- P6/mmm LaGa2 (0001)/Fm-3m Cu (100), coincidence cell 4: r2SCAN+rVV10 ideal work of separation 2.78 J/m2, smallest cross-interface atomic separation 2.42 Å, contact potential difference V_CPD -0.202 eV
- PtSe2/WS2 vdW heterojunction: HSE06 with r2SCAN's spin-orbit shift calculated E_g(bottom layer) 2.04 eV, calculated E_g(top layer) 1.74 eV
- Pnma Sr2Ge (100) covered by F-43m ZnS (110), coincidence cell 2: r2SCAN+rVV10 with HSE06 band edges valence band offset ΔE_v (positive if lower in the substrate) -2.86 eV, conduction band offset ΔE_c (positive if lower in the substrate) -0.241 eV
- interface of InAs with ZnTe grown on ZnTe(110): HSE06 + spin-orbit coupling (remark: this method failed a lab check: barrier for electrons) conduction band offset ΔE_c (positive if lower in the first layer) 1.57 eV
- P63/mmc ScTe (10-10)/P-3m1 CaZn2P2 (0001): r2SCAN+rVV10 (remark: this method failed a lab check: work of separation) ideal work of separation 0.266 J/m2
- Pnma MoO3(100) on P4/nmm LaCuOSe(100): r2SCAN+rVV10 with HSE06 band edges valence band offset ΔE_v (positive if lower in the substrate) -2.58 eV, conduction band offset ΔE_c (positive if lower in the substrate) -2.00 eV
- Pnma Cs2S(001) on Fm-3m BaO(100): r2SCAN+rVV10 with HSE06 band edges valence band offset ΔE_v (positive if lower in the substrate) 0.205 eV, conduction band offset ΔE_c (positive if lower in the substrate) 0.196 eV
- P63/mmc Mg (0001)/I4/m Nb5Se4 (110): r2SCAN+rVV10 ideal work of separation 1.06 J/m2, smallest cross-interface atomic separation 2.75 Å, contact potential difference V_CPD 0.0768 eV